DFT results

## a shorted capacitor of tetragonal (P4mm) PbZr0.5Ti0.5O3 (001) between V(001) electrodes, 17 cation planes thick, ending in PbO, ordered alloy, bcc V strained to fit the film, single domain, planes counted from the interface that the polarization points away from
r2SCAN+rVV10 results
remark: not checked against measurements; the electrode is strained by up to 5.3%; an interface reacted
polar cation–anion off-centring along the film normal in cation layer 7: 0.47 Å
polar cation–anion off-centring along the film normal in cation layer 8: 0.35 Å
polar cation–anion off-centring along the film normal in cation layer 9: 0.47 Å
polar cation–anion off-centring along the film normal in cation layer 10: 0.35 Å
polar cation–anion off-centring along the film normal in cation layer 11: 0.47 Å
polar cation–anion off-centring along the film normal in cation layer 12: 0.35 Å

## polar tetragonal (P4mm) BaTiO3(001) slab between the (001) faces of two short-circuited platinum electrodes, 17 cation planes thick, ending in BaO, fcc Pt strained to fit the film, abrupt single-domain model, with La in place of all the outermost cations at its top interface, polarized away from the top interface, planes counted from the interface that the polarization points away from
r2SCAN+rVV10 results
remark: not checked against measurements
polar cation–anion off-centring along the film normal in cation layer 7: 0.14 Å
polar cation–anion off-centring along the film normal in cation layer 8: 0.15 Å
polar cation–anion off-centring along the film normal in cation layer 9: 0.13 Å
polar cation–anion off-centring along the film normal in cation layer 10: 0.15 Å
polar cation–anion off-centring along the film normal in cation layer 11: 0.14 Å
polar cation–anion off-centring along the film normal in cation layer 12: 0.15 Å

## a shorted capacitor of tetragonal (P4mm) PbZr0.5Ti0.5O3 (001) between Co-ended CoAl(001) electrodes, 16 cation planes thick, ending in (Zr,Ti)O2 below and PbO above, ordered alloy, CsCl-type CoAl strained to fit the film, abrupt single-domain model, polarized away from the top interface, planes counted from the interface that the polarization points away from
r2SCAN+rVV10 results
remark: not checked against measurements
polar cation–anion off-centring along the film normal in cation layer 7: 0.41 Å
polar cation–anion off-centring along the film normal in cation layer 8: 0.31 Å
polar cation–anion off-centring along the film normal in cation layer 9: 0.41 Å
polar cation–anion off-centring along the film normal in cation layer 10: 0.31 Å
polar cation–anion off-centring along the film normal in cation layer 11: 0.41 Å
polar cation–anion off-centring along the film normal in cation layer 12: 0.31 Å

## polar tetragonal (P4mm) PbZr0.5Ti0.5O3(001) slab between the (001) faces of two short-circuited chromium electrodes, 17 cation planes thick, ending in PbO, ordered alloy, bcc Cr strained to fit the film, abrupt single-domain model, planes counted from the interface that the polarization points away from
r2SCAN+rVV10 results
remark: not checked against measurements
polar cation–anion off-centring along the film normal in cation layer 7: 0.50 Å
polar cation–anion off-centring along the film normal in cation layer 8: 0.37 Å
polar cation–anion off-centring along the film normal in cation layer 9: 0.50 Å
polar cation–anion off-centring along the film normal in cation layer 10: 0.37 Å
polar cation–anion off-centring along the film normal in cation layer 11: 0.50 Å
polar cation–anion off-centring along the film normal in cation layer 12: 0.37 Å

## a shorted capacitor of wurtzite Al0.67Sc0.33N (0001) between Ti-ended TiN(111) electrodes, 8 cation planes thick, ordered alloy with zigzag chains of the rarer cation, rock-salt TiN strained to fit the film, abrupt single-domain model, with Al in place of all the outermost cations at its top interface, polarized toward the top interface, planes counted from the interface that the polarization points away from
r2SCAN+rVV10 results
remark: not checked against measurements; the electrode is strained by up to 5.6%
polar cation–anion off-centring along the film normal in cation layer 7: 0.53 Å
polar cation–anion off-centring along the film normal in cation layer 8: 0.55 Å

## W(110)/Al0.67Sc0.33N(0001)/Pt(111) capacitor, listed top to bottom, with wurtzite Al0.67Sc0.33N, short-circuited, 8 cation planes thick, ordered alloy with zigzag chains of the rarer cation, fcc Pt and bcc W strained to fit the film, abrupt single-domain model, polarized away from the top interface, planes counted from the interface that the polarization points away from
r2SCAN+rVV10 results
remark: not checked against measurements; an electrode reconstructed
polar cation–anion off-centring along the film normal in cation layer 7: 0.54 Å
polar cation–anion off-centring along the film normal in cation layer 8: 0.59 Å